Simulation summary

## Ag2CdGeSSe3 in P1
DFT (PBEsol) results
energy relative to the Cm order: 1.202 meV/atom

## MgHgSe2 in No. 6
DFT (r2SCAN) results
energy relative to the Cm order: 1.169 meV/atom

## La4Pd3Rh in P-1, P1 order with 50% unlike pairs
mBEEF results
remark: doubtful: it includes the strain energy of another functional's geometry
energy relative to the Cm order: -2.954 meV/atom

## MgZnS2 in No. 9
DFT (r2SCAN) results
energy relative to the Cm order: 0.014 meV/atom

## NaLi3O4 in No. 2, P-1 ordered phase, 44% dissimilar pairs
DFT (LDA) results
remark: doubtful: it includes the strain energy of another functional's geometry
energy relative to the Cm order: -22.06 meV/atom

## Ba2Sr2SnS5 in No. 1, P1 ordered phase, 56% dissimilar pairs
hybrid DFT (HSE06) results
remark: doubtful: it includes the strain energy of another functional's geometry
energy relative to the Cm order: -14.83 meV/atom

## Cu2HgSnSSe3 in No. 38
SCAN results
remark: doubtful: it includes the strain energy of another functional's geometry
energy relative to the Cm order: 49.86 meV/atom

## MgCu2In2S5 in No. 8
CAM-B3LYP results
remark: doubtful: it includes the strain energy of another functional's geometry
energy relative to the Cm order: 68.74 meV/atom